Relaxed structures from a DFT study of Hf on Al's site next to a vacancy of Al in Al2O3 (C2/m)

They can include metastable forms and reference structures, such as a clean host or a free molecule. Learned potentials proposed many of the starting structures, and made any amorphous part.

A periodic cell (Al74HfO114, net moment 2 μB), relaxed in HSE06:
189
Lattice="1.3653 11.6324 -5.4461 -10.4372 5.8162 -5.4461 3.1706 7.2702 10.8922" pbc="T T T"
Al -8.392 14.539 -9.273
Al -8.409 17.457 -9.258
O -8.042 11.625 -7.557
O -8.001 14.54 -7.565
O -8.012 17.456 -7.555
Al -5.241 13.05 -7.05
Al -5.202 15.979 -7.071
O -4.285 14.51 -6.781
O -4.188 11.643 -6.694
Al -8.364 10.199 -6.385
Al -8.335 13.085 -6.437
Al -2.435 14.532 -6.448
Al -8.319 15.998 -6.43
O -6.583 10.09 -5.777
O -0.539 11.654 -5.789
O -6.514 13.061 -5.816
O -6.493 15.991 -5.817
O -6.493 18.904 -5.808
O -8.565 8.726 -5.058
O -8.509 11.641 -5.066
O -2.552 13.093 -5.073
O -8.484 14.54 -5.071
O -2.585 15.991 -5.102
O -2.493 10.207 -5.045
Al -6.657 5.846 -4.495
Al -6.662 11.585 -4.493
Al -6.654 14.525 -4.452
Al -6.649 17.445 -4.451
Al -6.711 8.719 -4.401
Al -0.715 10.184 -4.407
Al -0.738 13.093 -4.44
Al -6.648 20.355 -4.444
O -4.785 11.626 -4.279
O -4.812 14.531 -4.151
O -4.834 8.719 -4.119
O 1.113 10.178 -4.102
O 1.085 13.088 -4.102
O -4.807 17.449 -4.145
Al -3.871 7.279 -3.911
Al -3.87 10.158 -3.905
Al -3.872 13.081 -3.864
Al -3.883 15.99 -3.867
O -6.936 4.365 -3.338
O -6.972 7.248 -3.294
O -1.028 8.722 -3.295
O -6.973 10.186 -3.291
O -1.031 11.647 -3.292
O -6.942 13.056 -3.337
O -1.049 14.552 -3.324
O -6.962 15.985 -3.326
O -6.942 18.896 -3.318
O -6.941 21.81 -3.314
O -3.499 4.356 -2.153
O -3.5 7.256 -2.18
O -3.499 10.186 -2.173
O -3.495 13.07 -2.157
O -3.474 15.983 -2.171
O -3.473 18.899 -2.144
Al -0.653 5.815 -1.601
Al -6.56 7.259 -1.597
Al -0.652 8.73 -1.593
Al -6.561 10.175 -1.594
Al -0.654 11.64 -1.586
Al -6.572 13.073 -1.625
Al -0.64 14.546 -1.626
Al -6.57 15.986 -1.619
Al -0.647 17.467 -1.64
Al -6.54 18.899 -1.616
Al -6.538 21.802 -1.611
O 0.265 4.351 -1.315
O -5.627 5.8 -1.338
O 0.27 7.273 -1.303
O -5.632 8.718 -1.317
O 0.28 10.183 -1.3
O -5.624 11.63 -1.331
O 0.277 13.095 -1.287
O -5.64 14.528 -1.348
O 0.273 16.01 -1.325
O -5.625 17.435 -1.344
O -5.606 20.349 -1.321
Al -3.789 5.818 -1.024
Al -3.79 8.723 -1.04
Al -3.784 11.628 -1.007
Al 2.116 13.096 -0.975
Al -3.805 14.533 -1.034
Al -3.794 17.437 -1.033
Al -3.771 20.346 -0.993
O -1.962 2.918 -0.374
O -1.966 5.821 -0.384
O -1.969 8.731 -0.381
O -7.862 10.182 -0.36
O -1.96 11.638 -0.363
O -7.86 13.086 -0.373
O -1.953 14.539 -0.415
O -1.95 17.442 -0.414
O -3.948 7.274 0.34
O -3.968 15.987 0.277
O -3.943 10.189 0.354
O 1.952 11.64 0.383
O -3.947 13.097 0.354
O 1.955 14.539 0.386
O -3.94 18.887 0.361
O -3.933 21.804 0.372
Al -2.081 15.992 0.835
Al -2.128 4.374 0.979
Al -2.127 7.29 0.98
Al -2.123 10.206 0.99
Al -8.012 11.632 0.997
Al -2.143 13.148 1.032
Al -2.137 18.84 1.034
O -0.299 4.388 1.331
O -0.289 7.29 1.326
O -6.169 8.725 1.315
O -0.283 10.197 1.33
O -6.167 11.63 1.313
O -6.166 14.538 1.31
O -0.253 15.991 1.313
O -6.154 17.435 1.322
O -6.145 20.35 1.336
O -0.301 13.107 1.39
O -0.299 18.877 1.384
Al 0.615 2.926 1.636
Al 0.643 5.835 1.626
Al -5.235 7.27 1.594
Al 0.652 8.74 1.615
Al -5.233 10.177 1.605
Al 0.655 11.649 1.623
Al -5.235 13.084 1.611
Al -5.222 15.983 1.558
Al -5.222 18.889 1.622
Al 0.669 14.546 1.654
Al 0.669 17.437 1.653
O -2.437 5.835 2.11
O -2.435 8.746 2.123
O -2.436 11.678 2.136
O -2.477 14.651 2.066
O -2.476 17.336 2.065
O -2.429 20.315 2.138
O 1.043 2.92 3.334
O 1.045 5.829 3.329
O 1.051 8.737 3.322
O -4.832 10.176 3.314
O 1.072 11.645 3.327
O -4.871 13.087 3.324
O 1.194 14.512 3.323
O -4.822 15.99 3.3
O 1.192 17.474 3.323
O 1.066 20.341 3.322
Hf -2.561 15.994 3.641
Al -2.035 8.747 3.834
Al -2.067 11.671 3.838
O -1.099 7.292 4.136
O -1.111 10.212 4.12
O -6.985 11.626 4.13
O -6.996 14.545 4.123
O -1.012 13.076 4.197
O -0.824 15.993 4.226
Al -5.156 11.627 4.448
Al 0.743 4.373 4.473
Al 0.743 7.279 4.463
Al 0.739 10.19 4.458
Al 0.853 13.106 4.487
Al -5.189 14.512 4.502
Al 0.878 15.992 4.456
Al 0.848 18.88 4.486
O -3.32 8.723 5.086
O 2.584 10.166 5.079
O -3.337 11.653 5.073
O 2.636 13.059 5.102
O -3.41 14.625 5.113
O 2.642 15.989 5.11
O 0.587 5.824 5.828
O 0.582 8.719 5.818
O 0.622 11.618 5.822
O -5.329 13.076 5.822
O 0.679 14.505 5.845
Al 2.428 8.721 6.433
Al -3.476 10.161 6.44
Al 2.446 11.618 6.451
Al 2.461 14.533 6.48
O -1.611 13.076 6.615
O -1.638 10.161 6.761
Al -0.7 11.617 7.03
Al -0.711 8.704 7.063
O 2.133 7.275 7.57
O 2.118 10.168 7.575
O 2.148 13.068 7.588
Al 2.527 7.264 9.275
Al 2.499 10.174 9.282

A periodic cell (Al74HfO114, charge -1, net moment 1 μB), relaxed in HSE06:
189
Lattice="1.3653 11.6324 -5.4461 -10.4372 5.8162 -5.4461 3.1706 7.2702 10.8922" pbc="T T T"
Al -8.423 14.575 -9.288
Al -8.425 17.455 -9.271
O -7.977 11.803 -7.681
O -8.036 14.603 -7.579
O -8.02 17.476 -7.567
Al -5.182 12.938 -7.063
Al -5.181 15.925 -7.055
O -4.266 14.449 -6.777
Hf -8.165 10.176 -6.552
Al -8.315 13.193 -6.431
Al -2.429 14.498 -6.446
Al -8.328 16.039 -6.431
O -0.548 11.636 -5.795
O -6.5 13.086 -5.832
O -6.483 15.985 -5.817
O -6.486 18.886 -5.811
O -6.37 10.171 -5.624
Al -4.454 10.169 -5.332
O -2.588 10.179 -5.155
O -8.478 11.711 -5.062
O -2.555 13.069 -5.078
O -8.48 14.561 -5.075
O -2.574 15.982 -5.086
O -8.477 8.651 -5.038
Al -6.617 14.526 -4.463
Al -6.646 17.441 -4.46
Al -6.656 20.36 -4.457
Al -6.61 5.8 -4.449
Al -6.654 8.695 -4.352
Al -0.827 10.186 -4.417
Al -0.746 13.089 -4.438
Al -6.659 11.635 -4.349
O -4.833 8.744 -4.215
O -4.84 11.579 -4.213
O 1.063 10.199 -4.113
O 1.09 13.097 -4.117
O -4.784 14.472 -4.134
O -4.804 17.415 -4.137
Al -3.88 15.943 -3.863
Al -3.863 7.348 -3.841
Al -3.861 12.964 -3.844
O -6.928 4.346 -3.316
O -6.949 7.231 -3.288
O -1.064 8.722 -3.302
O -7.041 10.162 -3.252
O -1.067 11.648 -3.301
O -6.948 13.101 -3.299
O -1.046 14.548 -3.308
O -6.944 15.981 -3.332
O -6.947 18.886 -3.326
O -6.941 21.786 -3.302
O -3.475 15.976 -2.168
O -3.48 18.903 -2.16
O -3.474 4.332 -2.129
O -3.481 7.257 -2.123
O -3.488 13.06 -2.128
O -3.396 10.17 -2.023
Al -0.703 5.838 -1.623
Al -6.549 7.232 -1.588
Al -0.657 8.734 -1.605
Al -6.553 10.155 -1.583
Al -0.668 11.644 -1.601
Al -6.547 13.087 -1.595
Al -0.656 14.552 -1.597
Al -6.567 15.988 -1.625
Al -0.621 17.464 -1.568
Al -6.57 18.896 -1.624
Al -6.55 21.802 -1.608
O 0.21 4.359 -1.359
O -5.623 5.768 -1.31
O 0.275 7.27 -1.326
O -5.598 8.699 -1.34
O 0.265 10.191 -1.306
O -5.608 11.614 -1.34
O 0.265 13.091 -1.307
O -5.613 14.547 -1.335
O 0.277 15.991 -1.302
O -5.629 17.442 -1.326
O -5.624 20.341 -1.325
Al -3.773 17.439 -1.056
Al -3.787 5.784 -1.009
Al 2.106 13.121 -0.976
Al -3.783 14.534 -1.036
Al -3.785 20.349 -1.02
Al -3.798 8.666 -0.946
Al -3.806 11.671 -0.932
O -1.959 2.901 -0.359
O -1.967 5.822 -0.364
O -1.969 8.745 -0.376
O -7.819 10.114 -0.358
O -1.97 11.618 -0.366
O -7.822 13.145 -0.38
O -1.977 14.529 -0.377
O -1.991 17.45 -0.442
O -3.959 15.989 0.305
O -3.959 18.914 0.309
O -3.941 7.258 0.378
O -3.955 10.181 0.413
O 1.955 11.64 0.373
O -3.958 13.083 0.378
O 1.957 14.543 0.38
O -3.946 21.816 0.37
Al -2.115 4.363 1.004
Al -2.116 7.275 1.024
Al -2.119 10.203 1.017
Al -8.119 11.624 1.015
Al -2.109 13.133 1.033
Al -2.16 15.998 0.959
Al -2.156 18.912 0.958
O -0.261 4.37 1.279
O -0.281 7.311 1.294
O -6.175 8.699 1.306
O -0.272 10.219 1.324
O -6.21 11.618 1.307
O -0.267 13.164 1.33
O -6.187 14.514 1.29
O -6.189 20.395 1.296
O -0.404 16.026 1.431
O -6.143 17.452 1.364
O -0.4 18.883 1.43
Al -5.249 15.949 1.51
Al -5.25 18.954 1.509
Al 0.649 2.916 1.644
Al 0.631 5.847 1.595
Al -5.255 7.247 1.597
Al 0.66 8.76 1.626
Al -5.281 10.171 1.615
Al 0.649 11.696 1.615
Al -5.271 13.057 1.613
Al 0.663 14.679 1.615
O -2.383 5.819 2.146
O -2.413 8.741 2.136
O -2.408 11.666 2.138
O -2.49 14.561 2.144
O -2.388 17.456 2.057
O -2.482 20.352 2.139
Al -0.601 17.455 2.576
O -4.804 15.823 3.215
O 1.042 2.925 3.338
O 1.075 5.833 3.255
O 1.048 8.74 3.325
O -4.851 10.166 3.313
O 1.045 11.658 3.322
O -4.865 13.028 3.319
O 1.104 14.555 3.318
O 1.048 17.449 3.311
O 1.11 20.341 3.315
Al -2.015 8.756 3.847
Al -2.011 11.705 3.846
Al -2.016 14.692 3.835
O -1.092 7.307 4.14
O -1.1 10.226 4.127
O -6.983 11.618 4.14
O -1.101 13.184 4.12
O -6.982 14.542 4.128
O -1.015 16.142 4.127
O -1.012 18.758 4.127
Al 0.738 13.119 4.449
Al 0.858 16.012 4.438
Al 0.863 18.885 4.44
Al 0.761 4.429 4.489
Al 0.757 7.227 4.487
Al 0.738 10.182 4.457
Al -5.146 11.594 4.468
Al -5.145 14.434 4.472
O -3.334 8.737 5.068
O 2.588 10.202 5.073
O -3.308 11.639 5.087
O 2.594 13.08 5.085
O -3.329 14.538 5.072
O 2.614 15.993 5.096
O 0.693 5.822 5.679
O 0.591 8.726 5.815
O 0.587 11.639 5.81
O -5.307 13.066 5.83
O 0.614 14.55 5.812
Al 2.409 8.703 6.421
Al 2.414 11.633 6.427
Al 2.415 14.555 6.438
Al -3.46 10.15 6.463
O -1.618 10.122 6.777
O -1.605 13.101 6.779
Al -0.701 8.602 7.057
Al -0.711 11.606 7.053
O 2.133 7.282 7.587
O 2.127 10.176 7.555
O 2.118 13.091 7.563
Al 2.531 7.256 9.283
Al 2.465 10.148 9.267

A periodic cell (Al74HfO114, charge -2), relaxed in HSE06:
189
Lattice="1.3653 11.6324 -5.4461 -10.4372 5.8162 -5.4461 3.1706 7.2702 10.8922" pbc="T T T"
Al -8.407 14.551 -9.269
Al -8.407 17.459 -9.261
O -8.036 11.66 -7.577
O -8.029 14.56 -7.563
O -7.968 17.46 -7.57
Al -5.217 12.958 -7.058
Al -5.209 15.94 -7.07
O -4.289 14.467 -6.801
Al -2.443 14.501 -6.508
Al -8.235 10.189 -6.434
Al -8.333 13.095 -6.42
Al -8.344 16.028 -6.437
O -0.572 11.632 -5.788
O -6.501 13.087 -5.819
O -6.492 15.982 -5.813
O -6.497 18.903 -5.8
O -6.599 10.178 -5.673
O -2.612 15.971 -5.188
O -8.521 8.665 -5.063
O -8.528 11.694 -5.074
O -2.568 13.087 -5.093
O -8.499 14.549 -5.073
O -2.545 10.172 -4.994
Al -6.646 5.822 -4.459
Al -6.659 8.774 -4.478
Al -6.659 11.573 -4.476
Al -6.651 14.52 -4.47
Al -6.664 17.448 -4.468
Al -0.758 10.191 -4.393
Al -0.738 13.072 -4.448
Al -6.653 20.354 -4.435
O -4.807 8.691 -4.141
O 1.093 10.188 -4.107
O -4.802 11.637 -4.138
O 1.085 13.087 -4.123
O -4.795 14.536 -4.136
O -4.805 17.442 -4.131
Al -3.884 7.243 -3.85
Al -3.908 10.162 -3.863
Al -3.873 15.991 -3.92
Al -3.867 13.074 -3.844
O -1.097 14.583 -3.467
O -6.943 4.338 -3.335
O -6.945 7.266 -3.329
O -1.046 8.718 -3.29
O -1.064 11.662 -3.297
O -6.928 13.08 -3.332
O -6.947 15.985 -3.332
O -6.94 18.888 -3.312
O -6.94 21.811 -3.296
O -6.952 10.17 -3.244
O -3.502 4.336 -2.181
O -3.409 15.979 -2.171
O -3.486 7.25 -2.14
O -9.31 8.758 -2.13
O -3.507 10.161 -2.135
O -3.495 13.097 -2.126
O -3.492 18.893 -2.129
Hf -1.228 15.759 -1.906
Al -0.618 5.836 -1.629
Al -6.592 7.254 -1.619
Al -0.666 8.778 -1.582
Al -6.513 10.164 -1.575
Al -0.628 11.783 -1.589
Al -6.543 13.07 -1.633
Al -6.579 15.993 -1.63
Al -6.561 18.896 -1.611
Al -6.567 21.808 -1.594
O 0.302 4.379 -1.318
O -5.655 5.788 -1.339
O 0.261 7.31 -1.305
O -5.615 8.684 -1.291
O 0.256 10.24 -1.317
O -5.6 11.634 -1.297
O 0.323 13.151 -1.304
O -5.629 14.55 -1.344
O -5.616 17.434 -1.349
O -5.628 20.35 -1.315
O 0.461 16.189 -1.11
Al -3.813 5.79 -1.048
Al -3.776 8.704 -0.996
Al -3.764 11.618 -1.001
Al 2.05 13.141 -0.997
Al -3.794 17.474 -0.98
Al -3.79 20.366 -1.014
Al -3.852 14.484 -0.933
O -1.942 2.912 -0.455
O -1.954 5.802 -0.427
O -1.971 8.734 -0.352
O -1.966 11.666 -0.363
O -7.81 13.132 -0.376
O -1.907 17.335 -0.392
O -7.798 10.181 -0.333
O -2.063 14.623 -0.334
Al 0.164 17.52 0.105
O -4.023 16.028 0.344
O -3.938 7.237 0.375
O -3.945 10.17 0.386
O 1.959 11.625 0.389
O -3.968 13.085 0.381
O 1.997 14.584 0.399
O -3.969 18.882 0.351
O -3.948 21.799 0.364
Al -2.077 4.347 0.772
Al -2.121 10.161 1.011
Al -8.07 11.641 1.034
Al -2.097 13.116 0.987
Al -2.235 15.989 1.026
Al -2.207 18.918 1.001
Al -2.152 7.187 1.075
O -0.28 4.354 1.324
O -6.169 8.72 1.336
O -0.288 10.2 1.322
O -6.191 11.637 1.335
O -0.275 13.181 1.346
O -6.173 14.544 1.31
O -6.185 17.471 1.304
O -6.168 20.367 1.318
O -0.32 7.262 1.364
O -0.339 16.157 1.358
O -0.35 18.779 1.355
Al 0.656 2.903 1.635
Al 0.648 5.818 1.616
Al -5.242 7.266 1.607
Al 0.634 8.733 1.6
Al -5.256 10.187 1.612
Al 0.632 11.69 1.59
Al -5.258 13.085 1.63
Al 0.662 14.685 1.593
Al -5.282 16.01 1.625
Al -5.251 18.912 1.623
O -2.493 5.621 2.067
O -2.416 11.639 2.123
O -2.48 14.55 2.143
O -2.406 17.462 2.085
O -2.478 20.344 2.125
O -2.422 8.668 2.168
Al -0.799 17.432 2.923
O 1.19 5.843 3.266
O 1.07 8.747 3.297
O -4.849 10.182 3.317
O 1.026 11.64 3.303
O -4.856 13.082 3.331
O 1.115 14.547 3.298
O -4.874 15.99 3.315
O 1.118 20.331 3.295
O 0.972 17.443 3.41
Al -2.019 11.637 3.829
Al -2.034 14.635 3.845
Al -1.992 8.614 3.876
O -0.989 15.999 4.036
O -0.992 18.875 4.029
O -1.114 10.15 4.118
O -6.998 11.629 4.142
O -1.112 13.123 4.115
O -6.989 14.532 4.122
O -0.995 7.261 4.323
Al 0.889 4.394 4.429
Al 0.844 7.28 4.409
Al 0.727 10.181 4.447
Al 0.734 13.108 4.412
Al -5.154 11.636 4.464
Al -5.153 14.551 4.473
Al 0.79 15.98 4.488
Al 0.784 18.9 4.491
O -3.34 8.68 5.081
O 2.578 10.198 5.058
O -3.316 11.612 5.075
O 2.579 13.077 5.07
O -3.329 14.533 5.076
O 2.599 15.984 5.111
O 0.651 5.872 5.726
O 0.626 8.743 5.83
O 0.58 11.624 5.795
O -5.311 13.065 5.824
O 0.604 14.525 5.818
Al 2.427 8.729 6.433
Al -3.472 10.154 6.44
Al 2.412 11.645 6.415
Al 2.427 14.55 6.451
O -1.636 13.049 6.75
O -1.631 10.076 6.757
Al -0.73 11.567 7.014
Al -0.682 8.591 7.053
O 2.133 7.288 7.584
O 2.155 10.197 7.554
O 2.126 13.092 7.567
Al 2.507 7.27 9.29
Al 2.564 10.189 9.251

A periodic cell (Al74HfO114, net moment 2 μB), relaxed in DD-r2SCAN (33.2% exact exchange):
189
Lattice="1.3586 11.5454 -5.41 -10.3475 5.7727 -5.41 3.1359 7.2159 10.82" pbc="T T T"
Al -8.313 14.428 -9.21
Al -8.33 17.325 -9.195
O -7.967 11.536 -7.506
O -7.926 14.428 -7.513
O -7.937 17.323 -7.504
Al -5.209 12.952 -7.01
Al -5.158 15.856 -7.022
O -4.154 11.542 -6.682
O -4.248 14.394 -6.738
Al -8.264 12.984 -6.391
Al -2.411 14.418 -6.404
Al -8.247 15.876 -6.386
Al -8.292 10.122 -6.341
O -6.456 12.96 -5.773
O -6.436 15.868 -5.774
O -6.436 18.761 -5.765
O -6.523 10.014 -5.734
O -0.528 11.564 -5.747
O -2.564 15.867 -5.069
O -8.492 8.658 -5.026
O -2.473 10.131 -5.014
O -8.437 11.552 -5.033
O -2.536 12.986 -5.045
O -8.414 14.429 -5.039
Al -6.598 5.801 -4.459
Al -6.603 11.497 -4.457
Al -6.655 8.651 -4.367
Al -0.708 10.106 -4.376
Al -0.731 12.993 -4.411
Al -6.6 14.414 -4.42
Al -6.593 17.313 -4.42
Al -6.593 20.201 -4.413
O -4.749 11.536 -4.233
O -4.795 8.652 -4.086
O 1.106 10.1 -4.07
O 1.078 12.988 -4.071
O -4.773 14.419 -4.119
O -4.767 17.316 -4.114
Al -3.837 7.22 -3.881
Al -3.837 10.083 -3.875
Al -3.84 12.978 -3.835
Al -3.848 15.867 -3.839
O -6.886 4.329 -3.312
O -6.923 7.193 -3.268
O -1.024 8.655 -3.272
O -6.925 10.106 -3.265
O -1.026 11.558 -3.269
O -6.893 12.958 -3.311
O -1.046 14.44 -3.301
O -6.91 15.864 -3.302
O -6.888 18.752 -3.294
O -6.887 21.645 -3.291
O -3.464 7.201 -2.162
O -3.463 10.107 -2.156
O -3.441 15.862 -2.155
O -3.465 4.319 -2.136
O -3.46 12.972 -2.141
O -3.44 18.756 -2.13
Al -0.653 5.769 -1.59
Al -6.51 7.202 -1.585
Al -0.651 8.663 -1.581
Al -6.511 10.097 -1.581
Al -0.651 11.551 -1.575
Al -6.522 12.973 -1.613
Al -0.639 14.435 -1.615
Al -6.521 15.865 -1.607
Al -0.645 17.335 -1.627
Al -6.488 18.756 -1.605
Al -6.487 21.637 -1.599
O 0.262 4.317 -1.307
O -5.581 5.754 -1.328
O 0.267 7.216 -1.295
O -5.586 8.65 -1.308
O 0.278 10.105 -1.293
O -5.579 11.541 -1.322
O 0.275 12.994 -1.28
O -5.595 14.418 -1.339
O 0.27 15.887 -1.317
O -5.579 17.303 -1.336
O -5.559 20.196 -1.314
Al -3.758 5.772 -1.015
Al -3.758 8.656 -1.03
Al -3.753 11.539 -1
Al 2.099 12.996 -0.967
Al -3.773 14.422 -1.026
Al -3.763 17.305 -1.024
Al -3.739 20.192 -0.986
O -1.947 2.892 -0.367
O -1.951 5.774 -0.377
O -1.952 8.663 -0.374
O -7.799 10.104 -0.354
O -1.944 11.549 -0.358
O -7.797 12.987 -0.367
O -1.938 14.428 -0.409
O -1.934 17.311 -0.409
O -3.918 7.216 0.338
O -3.915 10.11 0.35
O -3.919 12.997 0.349
O -3.938 15.866 0.276
O 1.933 11.55 0.379
O 1.935 14.429 0.383
O -3.911 18.744 0.355
O -3.904 21.64 0.366
Al -2.068 15.871 0.831
Al -2.115 4.338 0.973
Al -2.113 7.232 0.975
Al -2.109 10.126 0.981
Al -7.95 11.544 0.992
Al -2.128 13.047 1.022
Al -2.122 18.698 1.023
O -0.3 4.352 1.326
O -0.29 7.232 1.321
O -6.122 8.658 1.31
O -0.284 10.119 1.323
O -6.121 11.542 1.308
O -6.121 14.428 1.304
O -0.255 15.87 1.307
O -6.108 17.303 1.316
O -6.098 20.196 1.331
O -0.302 13.006 1.387
O -0.3 18.736 1.381
Al -5.182 15.862 1.548
Al 0.612 2.902 1.627
Al 0.638 5.788 1.617
Al -5.193 7.213 1.584
Al 0.647 8.672 1.605
Al -5.19 10.099 1.596
Al 0.651 11.559 1.614
Al -5.192 12.985 1.601
Al 0.663 14.436 1.645
Al 0.663 17.306 1.643
Al -5.179 18.746 1.612
O -2.425 5.788 2.098
O -2.422 8.678 2.11
O -2.428 11.586 2.118
O -2.465 14.537 2.051
O -2.464 17.207 2.05
O -2.421 20.163 2.119
O 1.034 2.896 3.313
O 1.036 5.783 3.308
O 1.04 8.671 3.301
O -4.79 10.099 3.293
O 1.064 11.558 3.305
O -4.831 12.987 3.303
O 1.188 14.403 3.301
O -4.787 15.868 3.28
O 1.187 17.34 3.301
O 1.059 20.185 3.3
Hf -2.547 15.872 3.621
Al -2.024 8.68 3.809
Al -2.068 11.58 3.806
O -1.094 7.236 4.108
O -1.108 10.139 4.09
O -6.932 11.538 4.101
O -1.014 12.988 4.138
O -6.943 14.435 4.094
O -0.816 15.872 4.198
Al 0.732 4.338 4.445
Al 0.732 7.223 4.435
Al 0.727 10.115 4.429
Al -5.119 11.539 4.422
Al 0.872 15.871 4.428
Al 0.848 13.008 4.456
Al -5.151 14.4 4.474
Al 0.843 18.735 4.456
O 2.556 10.091 5.049
O -3.313 11.564 5.044
O -3.296 8.656 5.054
O 2.612 12.96 5.071
O -3.384 14.511 5.084
O 2.617 15.868 5.082
O 0.574 5.779 5.789
O 0.568 8.654 5.777
O 0.603 11.537 5.778
O -5.292 12.976 5.783
O 0.664 14.392 5.804
Al 2.399 8.655 6.391
Al -3.456 10.085 6.397
Al 2.417 11.531 6.409
Al 2.433 14.422 6.438
O -1.61 12.978 6.589
O -1.633 10.084 6.719
Al -0.708 8.64 7.018
Al -0.702 11.533 6.987
O 2.103 7.22 7.521
O 2.086 10.092 7.525
O 2.117 12.969 7.539
Al 2.495 7.208 9.214
Al 2.465 10.096 9.221

A periodic cell (Al74HfO114, charge -1, net moment 1 μB), relaxed in DD-r2SCAN (33.2% exact exchange):
189
Lattice="1.3586 11.5454 -5.41 -10.3475 5.7727 -5.41 3.1359 7.2159 10.82" pbc="T T T"
Al -8.344 14.466 -9.226
Al -8.346 17.325 -9.21
O -7.903 11.722 -7.633
O -7.96 14.495 -7.529
O -7.944 17.345 -7.517
Al -5.138 12.84 -7.016
Al -5.137 15.805 -7.008
O -4.226 14.34 -6.733
Hf -8.091 10.1 -6.516
Al -8.241 13.095 -6.389
Al -2.404 14.389 -6.402
Al -8.253 15.919 -6.388
O -0.538 11.549 -5.752
O -6.44 12.987 -5.79
O -6.424 15.865 -5.776
O -6.428 18.744 -5.77
O -6.309 10.094 -5.586
Al -4.414 10.092 -5.294
O -2.564 10.102 -5.12
O -2.551 15.862 -5.053
O -8.404 8.585 -5.009
O -8.405 11.622 -5.031
O -2.532 12.97 -5.046
O -8.408 14.453 -5.043
Al -6.553 5.756 -4.419
Al -0.819 10.11 -4.386
Al -0.737 12.991 -4.408
Al -6.561 14.417 -4.433
Al -6.589 17.31 -4.43
Al -6.6 20.207 -4.428
Al -6.597 8.628 -4.325
Al -6.602 11.549 -4.321
O -4.79 8.677 -4.182
O -4.797 11.492 -4.181
O 1.056 10.123 -4.083
O 1.084 13 -4.087
O -4.742 14.362 -4.103
O -4.763 17.284 -4.107
Al -3.824 7.293 -3.814
Al -3.822 12.865 -3.817
Al -3.843 15.823 -3.836
O -6.874 4.312 -3.294
O -6.894 7.176 -3.267
O -1.057 8.655 -3.277
O -1.059 11.561 -3.277
O -6.894 13.003 -3.276
O -1.04 14.439 -3.285
O -6.89 15.862 -3.309
O -6.893 18.744 -3.304
O -6.886 21.621 -3.279
O -6.985 10.085 -3.232
O -3.442 15.856 -2.152
O -3.439 4.299 -2.114
O -3.446 7.201 -2.107
O -3.453 12.963 -2.113
O -3.447 18.76 -2.145
O -3.368 10.093 -2.022
Al -0.701 5.794 -1.611
Al -6.498 7.177 -1.578
Al -0.653 8.668 -1.592
Al -6.502 10.079 -1.574
Al -0.662 11.558 -1.589
Al -6.498 12.988 -1.584
Al -0.654 14.443 -1.586
Al -6.517 15.868 -1.614
Al -0.617 17.333 -1.554
Al -6.519 18.754 -1.613
Al -6.5 21.638 -1.596
O 0.206 4.326 -1.351
O -5.576 5.724 -1.303
O 0.273 7.214 -1.318
O -5.552 8.634 -1.333
O 0.265 10.115 -1.298
O -5.561 11.527 -1.334
O 0.265 12.994 -1.299
O -5.568 14.437 -1.327
O 0.276 15.87 -1.296
O -5.583 17.311 -1.318
O -5.577 20.188 -1.318
Al -3.755 5.739 -0.999
Al 2.091 13.023 -0.97
Al -3.752 14.425 -1.027
Al -3.742 17.308 -1.047
Al -3.753 20.197 -1.013
Al -3.766 8.6 -0.94
Al -3.774 11.585 -0.927
O -1.943 2.879 -0.353
O -1.95 5.778 -0.357
O -1.954 8.679 -0.372
O -7.756 10.041 -0.354
O -1.954 11.532 -0.363
O -7.76 13.043 -0.373
O -1.96 14.421 -0.372
O -1.974 17.319 -0.432
O -3.93 15.869 0.302
O -3.929 18.771 0.305
O -3.911 7.203 0.374
O -3.926 10.104 0.402
O 1.937 11.552 0.368
O -3.928 12.985 0.373
O 1.94 14.434 0.374
O -3.916 21.652 0.365
Al -2.1 4.33 0.999
Al -2.101 7.22 1.018
Al -2.103 10.126 1.008
Al -8.057 11.537 1.01
Al -2.094 13.033 1.024
Al -2.147 15.878 0.954
Al -2.142 18.769 0.952
O -0.261 4.337 1.274
O -0.281 7.257 1.289
O -6.126 8.633 1.299
O -0.271 10.143 1.317
O -6.163 11.53 1.3
O -0.266 13.067 1.323
O -6.141 14.404 1.282
O -6.142 20.243 1.288
O -0.405 15.907 1.425
O -6.095 17.321 1.36
O -0.401 18.739 1.424
Al -5.207 15.827 1.5
Al -5.207 18.814 1.498
Al 0.646 2.895 1.633
Al 0.628 5.804 1.585
Al -5.211 7.191 1.587
Al 0.657 8.695 1.615
Al -5.236 10.094 1.602
Al 0.646 11.609 1.604
Al -5.227 12.959 1.602
Al 0.66 14.572 1.604
O -2.38 17.324 2.049
O -2.37 5.775 2.135
O -2.402 8.676 2.121
O -2.396 11.578 2.123
O -2.475 14.451 2.129
O -2.467 20.199 2.124
Al -0.601 17.324 2.564
O 1.067 5.79 3.235
O -4.765 15.695 3.19
O 1.036 2.903 3.314
O 1.042 8.674 3.303
O -4.809 10.089 3.289
O 1.039 11.57 3.3
O -4.824 12.928 3.296
O 1.097 14.445 3.296
O 1.04 17.318 3.293
O 1.102 20.188 3.294
Al -2.007 8.692 3.82
Al -2.002 11.617 3.819
Al -2.006 14.583 3.809
O -1.086 7.254 4.11
O -1.094 10.15 4.097
O -6.929 11.53 4.112
O -1.095 13.085 4.09
O -6.929 14.432 4.1
O -1.009 16.02 4.1
O -1.007 18.617 4.099
Al 0.729 10.106 4.429
Al -5.107 11.506 4.438
Al 0.73 13.019 4.42
Al -5.107 14.324 4.442
Al 0.848 15.89 4.411
Al 0.853 18.745 4.413
Al 0.75 4.394 4.46
Al 0.746 7.173 4.459
O -3.311 8.671 5.037
O 2.563 10.125 5.043
O -3.305 14.428 5.041
O -3.284 11.55 5.055
O 2.569 12.982 5.054
O 2.589 15.873 5.066
O 0.676 5.778 5.643
O 0.58 8.661 5.774
O 0.576 11.552 5.77
O -5.27 12.966 5.789
O 0.603 14.441 5.771
Al 2.381 8.637 6.379
Al -3.438 10.073 6.419
Al 2.387 11.545 6.385
Al 2.388 14.446 6.396
O -1.611 10.044 6.734
O -1.598 13.003 6.737
Al -0.697 8.533 7.01
Al -0.708 11.518 7.007
O 2.104 7.227 7.539
O 2.098 10.1 7.506
O 2.089 12.993 7.514
Al 2.498 7.2 9.222
Al 2.432 10.07 9.206
